| crystal | system | theory | remark | result |
|---|---|---|---|---|
| Hf on Zn's site with added H near the interface of amorphous Al2O3 on amorphous InGaZn4O7 | 2.3 Å into the amorphous InGaZn4O7 from interface 1 | r2SCAN | one site in one model; not checked against measurements | passivation energy with respect to molecular H2 for EF at midgap of amorphous InGaZn4O7 (exothermic < 0) -0.83 eV |
| complex of a Ga vacancy and 3 added H near the a-Al2O3/a-InGaZnO4 interface | 0.4 Å from interface 1 on the amorphous InGaZnO4 side | r2SCAN | one site in one model; includes a wider rearrangement of the stack; not checked against measurements | passivation energy with respect to molecular H2 for EF at midgap of amorphous InGaZnO4 (exothermic < 0) -5.93 eV |
| an O dangling bond (backed by one Si) with added H near the interface of SiO2 on Si(001) | 4.0 Å into the amorphous SiO2 from interface 1 | HSE06 | one site in one model; a lower structure may be missing; this method missed its lab check | defect passivation energy with chemical potentials set by H2 molecules (Fermi energy at Si midgap, negative if exothermic) -1.81 eV |
| O vacancy with added H near the amorphous SiO2/amorphous InGaZnO4 interface | 0.3 Å from interface 1 on the amorphous SiO2 side | HISS | one site in one model; a nearby site is lower; a lower state of another sort isn't counted; the passivant doesn't stay bonded at the defect; its depth differs with its charge; not checked against measurements | passivation energy with respect to molecular H2 for EF at midgap of amorphous InGaZnO4 (exothermic < 0) -1.48 eV |
| complex of one oxygen vacancy and 2 hydrogen atoms near the a-Al2O3/a-InGa3Zn2O8 interface | 0.8 Å from interface 2 on the amorphous InGa3Zn2O8 side | HSE06 | one site in one model; a lower structure may be missing; the passivant doesn't stay bonded at the defect; not checked against measurements | passivation energy with respect to molecular H2 for EF at midgap of amorphous InGa3Zn2O8 (exothermic < 0) -3.51 eV |
| Ge dangling bond with two Ge back bonds and one O back bond near the Ge(001)/Al2O3 interface after H addition | 0.8 Å deep in Ge, interface 1, top Al2O3/Ge(001) interface | HISS | one site in one model; a lower structure may be missing; not checked against measurements | defect passivation energy with chemical potentials set by H2 molecules (Fermi energy at Ge midgap, negative if exothermic) -0.78 eV |
| N dangling bond (back-bonded to two Si atoms) with added H near the Si2N2O/Si(001) interface | 0.4 Å from interface 1 on the amorphous Si2N2O side | r2SCAN | one site in one model; the defect moves or rebonds away from this site; a lower structure may be missing; not checked against measurements | defect passivation energy with chemical potentials set by H2 molecules (Fermi energy at Si midgap, negative if exothermic) -0.64 eV |
| a Si vacancy with added 4 H near the interface of nitrided SiO2 on 4H-SiC(11-20) | 2.2 Å into the 4H-SiC from interface 1 | r2SCAN | one site in one model; the defect moves or rebonds away from this site; includes a wider rearrangement of the stack; not checked against measurements | energy of the passivation reaction with atoms taken from or returned to H2 molecules, for a Fermi level in the middle of the 4H-SiC band gap (negative when exothermic) -6.56 eV |
| complex of one oxygen vacancy and 2 hydrogen atoms near the a-HfO2/a-InGaZn4O7 interface | 5.4 Å from interface 1 on the amorphous HfO2 side | r2SCAN | one site in one model; the defect moves or rebonds away from this site; a lower structure may be missing; the passivant doesn't stay bonded at the defect; not checked against measurements | passivation energy with respect to molecular H2 for EF at midgap of amorphous InGaZn4O7 (exothermic < 0) -2.64 eV |
| vacant O site with 2 hydrogen atoms introduced, located close to where amorphous Al2O3 meets the (001) face of bixbyite In2O3 | 1.2 Å from interface 1 on the amorphous Al2O3 side | HSE06 | one site in one model; a lower structure may be missing; the passivant doesn't stay bonded at the defect; includes a wider rearrangement of the stack; its depth differs with its charge; not checked against measurements | passivation reaction energy with respect to H2 molecules, with the Fermi level at midgap of bixbyite In2O3 (negative = exothermic) -3.15 eV |
| O vacancy with added 2 H near the interface of orthorhombic Hf0.5Zr0.5O2(100) on amorphous SiO2 | located 0.3 Å inside the orthorhombic Hf0.5Zr0.5O2 layer from interface 1 | r2SCAN | one site in one model; not checked against measurements | passivation reaction energy (negative if exothermic) exchanging atoms with H2 molecules (Fermi level at mid-gap of orthorhombic Hf0.5Zr0.5O2) -0.39 eV |
| Ge dangling bond (backed by two Si and one Ge) with added H near the interface of SiO2 on relaxed Si0.5Ge0.5(001) | z = 0.5 Å into Si0.5Ge0.5, with z = 0 at interface 2 | HSE06 | one site in one model; a lower structure may be missing; this method missed its lab check | ΔE_rxn for passivation at EF = (EC + EV)/2 of Si0.5Ge0.5 (molecular H2 reservoir, negative = exothermic) -0.70 eV |
| W_In with added H near the a-Al2O3/a-In3GaZn2O8 interface | 2.5 Å from interface 1 on the amorphous In3GaZn2O8 side | HISS | one site in one model; includes a wider rearrangement of the stack; its depth differs with its charge; not checked against measurements | passivation energy with respect to molecular H2 for EF at midgap of amorphous In3GaZn2O8 (exothermic < 0) -2.58 eV |
| an O vacancy with added 2 H near the interface of amorphous HfO2 on amorphous InGa3Zn2O8 | 1.4 Å into the amorphous InGa3Zn2O8 from interface 1 | HSE06 | one site in one model; includes a wider rearrangement of the stack; a lower structure may be missing; the passivant doesn't stay bonded at the defect; not checked against measurements | passivation energy with respect to molecular H2 for EF at midgap of amorphous InGa3Zn2O8 (exothermic < 0) -4.89 eV |
| Si dangling bond with two Si back bonds and one O back bond near the Si(001)/HfO2 interface after H addition | interface 2 (lower Si(001) face in contact with HfO2), 0.6 Å into the Si | HISS | one site in one model; a lower structure may be missing; the same calculation in HSE06 missed its lab check | defect passivation energy with chemical potentials set by H2 molecules (Fermi energy at Si midgap, negative if exothermic) -1.39 eV |
| complex of one oxygen vacancy and 2 hydrogen atoms near the a-HfO2/a-In2O3 interface | 1.0 Å from interface 1 on the amorphous HfO2 side | HISS | one site in one model; a lower structure may be missing; the passivant doesn't stay bonded at the defect; not checked against measurements | passivation energy with respect to molecular H2 for EF at midgap of amorphous In2O3 (exothermic < 0) -4.06 eV |
| Si vacancy with added H near the interface of HfO2/SiO2 on Si0.75Ge0.25(001) strained to Si | 3.1 Å into Si0.75Ge0.25 from interface 1 (top (001) face of Si0.75Ge0.25, in contact with SiO2) | HISS | one site in one model; the defect moves or rebonds away from this site; an unsure charge correction; not checked against measurements | ΔE_rxn for passivation at EF = (EC + EV)/2 of Si0.75Ge0.25 (molecular H2 reservoir, negative = exothermic) -0.36 eV |
| O vacancy with added H near the amorphous HfO2/amorphous In3GaZn2O8 interface | 6.4 Å from interface 1 on the amorphous In3GaZn2O8 side | r2SCAN | one site in one model; a lower structure may be missing; the passivant doesn't stay bonded at the defect; a nearby site is lower; a lower state of another sort isn't counted; not checked against measurements | passivation energy with respect to molecular H2 for EF at midgap of amorphous In3GaZn2O8 (exothermic < 0) -1.04 eV |
| O dangling bond (backed by one Si) with added H near the interface of SiO2 on Si0.75Ge0.25(110) strained to Si | 5.8 Å from interface 1 on the amorphous SiO2 side | r2SCAN | one site in one model; a lower structure may be missing; the same calculation in HSE06 missed its lab check | ΔE_rxn for passivation at EF = (EC + EV)/2 of Si0.75Ge0.25 (molecular H2 reservoir, negative = exothermic) -1.88 eV |
| an As dangling bond (backed by two Ga) with added H near the interface of Al2O3 on As-terminated GaAs(001) | 0.7 Å into the GaAs from interface 1, the upper As-terminated (001) face of GaAs against Al2O3 | HSE06 | one site in one model; a lower structure may be missing; not checked against measurements | ΔE_rxn for passivation at EF = (EC + EV)/2 of GaAs (molecular H2 reservoir, negative = exothermic) -0.15 eV |
| near-interface O dangling-bond defect (O bonded to two Al) with additional H in a-Al2O3/monolayer MoS2 | 1.8 Å from interface 1 on the amorphous Al2O3 side | HSE06+D3(BJ) | one site in one model; a lower structure may be missing; not checked against measurements | passivation reaction energy (negative if exothermic) exchanging atoms with H2 molecules (Fermi level at mid-gap of monolayer MoS2) -2.13 eV |
| N dangling bond (backed by three Si) with added H near the interface of Si3N4 on Si(111) | 5.1 Å from interface 1 on the amorphous Si3N4 side | HSE06 | one site in one model; a lower structure may be missing; not checked against measurements | defect passivation energy with chemical potentials set by H2 molecules (Fermi energy at Si midgap, negative if exothermic) -0.63 eV |